First-principles data

GGA-PBE predicts that a sheet of In2Ga2SSe3 (+2.4% biaxial strain in its plane) has an energy relative to the unstrained structure of 7.806 meV per atom and a mean in-plane stress (σxx + σyy)/2 (negative in compression) of 1.634 N/m.
rigid-ion Morse (force field) gives MgO in Pm-3n (-3% biaxial strain in the (001) plane) an energy relative to the unstrained structure of 15.68 meV per atom and an average in-plane stress (tensile positive) of -5.731 GPa.
GGA-PBEsol gives AlCdInO4 in #160 (-1% [11-20] uniaxial strain) an energy relative to the unstrained structure of 0.537 meV per atom and a uniaxial stress (tension positive) of -1.400 GPa.
rigid-ion Morse (force field) gives Ge3O8Si in #148 ((10-10) in-plane biaxial strain of -3%) an energy relative to the unstrained structure of 25.40 meV per atom and an average in-plane stress (tensile positive) of -16.19 GPa.
MACE-MPA-0 (machine-learned potential) predicts that O5VW in #31 (+2.4% biaxial strain parallel to (001), zero out-of-plane strain) has an energy relative to the unstrained structure of 13.23 meV per atom and an average in-plane stress (tensile positive) of 5.853 GPa.
PET-OMat-S (machine-learned potential) predicts that cubic Laves phase Ir2Sr (-2.4% [111] uniaxial strain) has an energy relative to the unstrained structure of 4.501 meV per atom and a uniaxial stress (tension positive) of -3.102 GPa.
Tersoff (force field) predicts that O2Si in #180 ((0001) in-plane biaxial strain of -1.2%) has an energy relative to the unstrained structure of 1.325 meV per atom and an average in-plane stress (tensile positive) of -1.238 GPa.
optB88-vdW predicts that MoS2Te2W in #187 ((0001) in-plane biaxial strain of +1.5%) has an energy relative to the unstrained structure of 6.419 meV per atom and an average in-plane stress (tensile positive) of 2.976 GPa.
RPBE gives WS2 in P63/mmc (+3% uniaxial strain along [11-20], other dimensions held) (remark: doubtful: it includes the strain energy of another functional's geometry) an energy relative to the unstrained structure of -9.855 meV per atom.
MACE-MPA-0 (machine-learned potential) predicts that AsGa2Sb in #115 (+3% biaxial strain parallel to (100), zero out-of-plane strain) has an energy relative to the unstrained structure of 17.91 meV per atom and an average in-plane stress (tensile positive) of 3.347 GPa.
rigid-ion Morse (force field) gives wurtzite ZnO in P63mc (+3% uniaxial strain along [0001]) an energy relative to the unstrained structure of 3.531 meV per atom and a uniaxial stress (tension positive) of 3.501 GPa.
GGA-PBEsol gives GeSiW in #63 ((010) in-plane biaxial strain of +1%) an energy relative to the unstrained structure of 4.141 meV per atom and an average in-plane stress (tensile positive) of 4.670 GPa.
PET-OMAD-S (machine-learned potential) predicts that Al3P2As in P3m1 (+1.5% uniaxial strain along [1-100]) has an energy relative to the unstrained structure of 1.592 meV per atom and a uniaxial stress (tension positive) of 1.604 GPa.
PET-OMat-S (machine-learned potential) gives CuMgSe2 in R3m (-1% uniaxial strain along [0001]) an energy relative to the unstrained structure of 0.365 meV per atom and a uniaxial stress (tension positive) of -0.514 GPa.
PET-OMAD-S (machine-learned potential) predicts that GeSi4 in #160 ((10-10) in-plane biaxial strain of +2%) has an energy relative to the unstrained structure of 8.586 meV per atom and an average in-plane stress (tensile positive) of 3.271 GPa.
GGA-PBE gives MgCdZnO3 in P3m1 (+1.5% uniaxial strain along [1-100]) an energy relative to the unstrained structure of 1.117 meV per atom and a uniaxial stress (tension positive) of 2.160 GPa.
PET-OMat-S (machine-learned potential) gives NaLi7O4 in P-43m (+3% shear strain between [110] and [001]) an energy relative to the unstrained structure of 0.494 meV per atom and a stress in shear of 0.563 GPa.
PET-MAD-S 1.6 (machine-learned potential) gives AsIn8P6Sb in #8 (sheared by +1.12% between the [001] and [010] axes) an energy relative to the unstrained structure of 0.378 meV per atom and a stress in shear of 0.372 GPa.
SevenNet-0 (machine-learned potential) predicts that a sheet of WMoS4 (+3% uniaxial strain in its plane, at right angles to a shortest lattice vector) has an energy relative to the unstrained structure of 6.692 meV per atom and a uniaxial stress (tension positive) of 2.455 N/m.
PBE+D3(BJ) gives AlCl3 in C2/m (+1% biaxial strain in the (001) plane) an energy relative to the unstrained structure of 0.940 meV per atom and an average in-plane stress (tensile positive) of 0.924 GPa.
GGA-PBE gives BaZnO2 in P3121 (-0.75% biaxial strain in the (0001) plane) an energy relative to the unstrained structure of 0.900 meV per atom and an average in-plane stress (tensile positive) of -0.988 GPa.
MACE-MPA-0 (machine-learned potential) gives Co2NiSi6 in I4/mmm (+2% uniaxial strain along [100], other dimensions held) an energy relative to the unstrained structure of 4.686 meV per atom and a uniaxial stress (tension positive) of 5.537 GPa.
Stillinger-Weber (force field) gives an atomically thin sheet of Te2W (+3% uniaxial strain along the shortest lattice vector) an energy relative to the unstrained structure of 8.320 meV per atom and a uniaxial stress (tension positive) of 2.374 N/m.
SevenNet-0+D3(BJ) (machine-learned potential) gives Sc3AlN4 in P-43m (+0.75% uniaxial strain along [110]) an energy relative to the unstrained structure of 0.346 meV per atom and a uniaxial stress (tension positive) of 1.108 GPa.